Simulation summary

amorphous In-Ga-Zn oxide (In:Ga:Zn = 1:2:1), Ga atom (bonded to 5 O at 1.86 to 2.28 Å), defect-free, quenched sample 1 by HSE06 on r2SCAN geometries (remark: such values missed their lab check; a learned potential made the glass) => C_Q(⁷¹Ga) -13.2 MHz
a-InGaZnO4 (cooling rate 270 K/ps), Ga atom (bonded to 4 O; 3.96 Å from the defect) at interstitial H (charge -1; as H on metal; nearest metals In at 1.7 Å, Zn at 3.0 Å, Ga at 3.2 Å, Zn at 3.4 Å and Zn at 3.5 Å) by r²SCAN (remark: such values missed their lab check; a learned potential made the glass; usually not the lowest form at this charge) => C_Q(⁷¹Ga) 13.7 MHz, EFG asymmetry parameter η 0.54
non-crystalline Ga-Zn oxide of metal composition Ga:Zn = 1:1, Ga atom (bonded to 4 O at 1.83 to 1.87 Å) (the lower in coupling of 2 such), defect-free, quenched sample 1 by r²SCAN (remark: such values missed their lab check; a learned potential made the glass) => C_Q(⁷¹Ga) -14.0 MHz, EFG asymmetry parameter η 0.65
amorphous In-Ga-Zn oxide (In:Ga:Zn = 2:2:1), Ga atom (bonded to 4 O; 3.87 Å from the defect) at interstitial H (charge -1; as H on metal; nearest metals Ga at 1.6 Å, Ga at 2.4 Å, Zn at 2.5 Å, Zn at 3.0 Å and In at 3.5 Å) by HSE06 on r2SCAN geometries (remark: such values missed their lab check; a learned potential made the glass; usually not the lowest form at this charge; includes a lasting rearrangement of the glass) => C_Q(⁷¹Ga) -27.2 MHz
non-crystalline In-Ga oxide of metal composition In:Ga = 1:5, Ga atom (bonded to 5 O; 2.64 Å from the defect) at interstitial H (charge +1; as a hydroxyl; nearest metals Ga at 2.3 Å, Ga at 2.6 Å, Ga at 2.6 Å, Ga at 2.7 Å and Ga at 2.9 Å) by LAK on r2SCAN geometries (remark: such values missed their lab check; a learned potential made the glass) => C_Q(⁷¹Ga) -16.4 MHz
amorphous In-Ga-Zn-O (In:Ga:Zn = 1:1:2), Ga atom (bonded to 4 O; 3.96 Å from the defect) at interstitial H (charge -1; as H on metal; nearest metals Ga at 1.6 Å, Ga at 2.4 Å, In at 2.4 Å, Zn at 2.5 Å and Zn at 3.2 Å) by LAK on r2SCAN geometries (remark: such values missed their lab check; a learned potential made the glass; usually not the lowest form at this charge) => C_Q(⁷¹Ga) -24.5 MHz
amorphous In-Ga-Zn-O (In:Ga:Zn = 2:3:1), Ga atom (with a share of the trapped electrons; neighbours O at 1.89, 1.90 and 1.93 Å; nearest metal In at 2.60 Å; 2.55 Å from the defect) at interstitial H (charge -1; as a hydroxyl; nearest metals Ga at 2.5 Å, In at 2.5 Å, Ga at 2.6 Å, Ga at 3.0 Å and Ga at 3.0 Å) by HSE06 on r2SCAN geometries (remark: such values missed their lab check; a learned potential made the glass; it may ionize in a larger cell; metals trap two of the electrons, and in HSE06 such forms are almost never as stable as charge +1) => C_Q(⁷¹Ga) 28.4 MHz, EFG asymmetry parameter η 0.13
amorphous Ga2O3, Ga atom (bonded to 4 O; 2.60 Å from the defect) at interstitial H (charge -1; as H on metal; nearest metals Ga at 1.6 Å, Ga at 2.2 Å, Ga at 2.5 Å, Ga at 2.6 Å and Ga at 3.2 Å) by r²SCAN (remark: such values missed their lab check; a learned potential made the glass; usually not the lowest form at this charge; includes a lasting rearrangement of the glass) => C_Q(⁷¹Ga) -15.1 MHz, EFG asymmetry parameter η 0.69
non-crystalline Ga-Zn oxide of metal composition Ga:Zn = 2:1, Ga atom (bonded to 4 O; 3.69 Å from the defect) at an O vacancy holding one H (charge +1; as H on metal; the missing O was bonded to 3 Ga; nearest metals Ga at 1.8 Å, Ga at 2.0 Å, Ga at 2.3 Å, Ga at 3.3 Å and Zn at 3.4 Å) by LAK on r2SCAN geometries (remark: such values missed their lab check; a learned potential made the glass) => C_Q(⁷¹Ga) -10.6 MHz
amorphous In-Ga-Zn-O (In:Ga:Zn = 3:1:1), Ga atom (bonded to 4 O; 3.08 Å from the defect) at an O vacancy (charge +2; the missing O was bonded to 2 In and 1 Zn; nearest metals In at 2.6 Å, In at 2.6 Å, Zn at 2.9 Å, Ga at 3.1 Å and In at 3.5 Å) by HSE06 on r2SCAN geometries (remark: such values missed their lab check; a learned potential made the glass; includes a lasting rearrangement of the glass) => C_Q(⁷¹Ga) -16.8 MHz
amorphous In-Ga-Zn-O (In:Ga:Zn = 3:1:2), Ga atom (bonded to 4 O; 3.30 Å from the defect) at an O vacancy (charge +2; the missing O was bonded to 2 In and 2 Zn; nearest metals Zn at 2.1 Å, In at 2.4 Å, In at 2.5 Å, Zn at 2.5 Å and In at 3.2 Å) by LAK on r2SCAN geometries (remark: such values missed their lab check; a learned potential made the glass; the sign means little, as η is near 1) => C_Q(⁷¹Ga) -13.5 MHz
amorphous In-Ga-Zn-O (In:Ga:Zn = 1:3:6), Ga atom (bonded to 4 O; 3.12 Å from the defect) at an O vacancy holding one H (charge +1; as H on metal; the missing O was bonded to 2 Ga and 1 Zn; nearest metals Ga at 1.8 Å, Zn at 2.3 Å, Ga at 2.3 Å, Zn at 3.1 Å and Ga at 3.1 Å) by HSE06 on r2SCAN geometries (remark: such values missed their lab check; a learned potential made the glass) => C_Q(⁷¹Ga) -14.1 MHz
non-crystalline Ga-Zn oxide of metal composition Ga:Zn = 1:5, Ga atom (bonded to 4 O; 3.06 Å from the defect) at an O vacancy holding one H (charge -1; as H on metal; the missing O was bonded to 4 Zn; nearest metals Zn at 1.7 Å, Zn at 2.1 Å, Zn at 2.2 Å, Zn at 2.7 Å and Ga at 3.1 Å) by r²SCAN (remark: such values missed their lab check; a learned potential made the glass; it may ionize in a larger cell; metals trap two of the electrons, and in HSE06 such forms are almost never as stable as charge +1) => C_Q(⁷¹Ga) -18.2 MHz, EFG asymmetry parameter η 0.84
amorphous In-Ga oxide (In:Ga = 1:2), Ga atom (bonded to 5 O at 1.81 to 2.07 Å), defect-free, quenched sample 1 by LAK on r2SCAN geometries (remark: such values missed their lab check; a learned potential made the glass) => C_Q(⁷¹Ga) -11.9 MHz
non-crystalline In-Ga oxide of metal composition In:Ga = 2:1, Ga atom (bonded to 4 O; 3.60 Å from the defect) at an O vacancy holding two H (charge +2; as one H on metal and a hydroxyl; the missing O was bonded to 3 In and 1 Ga; nearest metals In at 2.1 Å, Ga at 2.1 Å, In at 2.4 Å, In at 2.6 Å and In at 3.3 Å) by HSE06 on r2SCAN geometries (remark: such values missed their lab check; a learned potential made the glass) => C_Q(⁷¹Ga) 20.4 MHz
amorphous In-Ga-Zn-O (In:Ga:Zn = 2:1:1), Ga atom (bonded to 4 O; 3.85 Å from the defect) at an O vacancy (charge +2; the missing O was bonded to 3 In and 1 Zn; nearest metals Zn at 2.1 Å, In at 2.2 Å, In at 2.8 Å, In at 2.9 Å and Ga at 3.1 Å) by HSE06 on r2SCAN geometries (remark: such values missed their lab check; a learned potential made the glass; includes a lasting rearrangement of the glass) => C_Q(⁷¹Ga) 14.3 MHz
amorphous In-Ga-Zn-O (In:Ga:Zn = 1:4:1), Ga atom (bonded to 4 O; 3.35 Å from the defect) at interstitial H (charge -1; as H on metal; nearest metals Ga at 1.6 Å, Ga at 2.2 Å, Ga at 3.2 Å, Ga at 3.3 Å and In at 3.4 Å) by LAK on r2SCAN geometries (remark: such values missed their lab check; a learned potential made the glass; usually not the lowest form at this charge; includes a lasting rearrangement of the glass; the sign means little, as η is near 1) => C_Q(⁷¹Ga) 7.7 MHz
amorphous In-Ga-Zn-O (In:Ga:Zn = 3:2:1), Ga atom (bonded to 4 O; 2.96 Å from the defect) at interstitial H (charge -1; as H on metal; nearest metals In at 1.9 Å, In at 2.0 Å, Ga at 2.8 Å, Ga at 3.0 Å and In at 3.5 Å) by LAK on r2SCAN geometries (remark: such values missed their lab check; a learned potential made the glass; the structure isn't a minimum in HSE06; usually not the lowest form at this charge) => C_Q(⁷¹Ga) -24.7 MHz
amorphous In-Ga-Zn oxide (In:Ga:Zn = 4:2:3), Ga atom (bonded to 4 O at 1.79 to 1.89 Å), defect-free, quenched sample 1 by LAK on r2SCAN geometries (remark: such values missed their lab check; a learned potential made the glass) => C_Q(⁷¹Ga) 15.8 MHz
amorphous In-Ga-Zn-O (In:Ga:Zn = 2:1:2), Ga atom (bonded to 5 O; 3.61 Å from the defect) at interstitial H (charge -1; as H on metal; nearest metals Ga at 1.6 Å, Ga at 2.1 Å, Zn at 2.9 Å, Ga at 3.2 Å and Ga at 3.2 Å) by r²SCAN (remark: such values missed their lab check; a learned potential made the glass; usually not the lowest form at this charge; the sign means little, as η is near 1) => C_Q(⁷¹Ga) -12.0 MHz, EFG asymmetry parameter η 0.92
amorphous In-Ga oxide (In:Ga = 3:1), Ga atom (with a share of the trapped electrons; neighbours O at 1.85, 1.88 and 1.93 Å; nearest metal In at 2.56 Å; 4.25 Å from the defect) at interstitial H (charge -1; as a hydroxyl; nearest metals In at 2.7 Å, In at 2.7 Å, In at 2.7 Å, Ga at 2.8 Å and In at 3.2 Å) by r²SCAN (remark: such values missed their lab check; a learned potential made the glass; metals trap two of the electrons, and in HSE06 such forms are almost never as stable as charge +1; includes a lasting rearrangement of the glass) => C_Q(⁷¹Ga) -13.2 MHz, EFG asymmetry parameter η 0.52
non-crystalline Ga-Zn oxide of metal composition Ga:Zn = 5:1, Ga atom (bonded to 5 O; 3.72 Å from the defect) at an O vacancy holding two H (charge 0; as two H on metals; the missing O was bonded to 3 Ga; nearest metals Ga at 1.6 Å, Ga at 2.0 Å, Ga at 2.1 Å, Ga at 3.5 Å and Ga at 3.5 Å) by r²SCAN (remark: such values missed their lab check; a learned potential made the glass) => C_Q(⁷¹Ga) 11.9 MHz, EFG asymmetry parameter η 0.76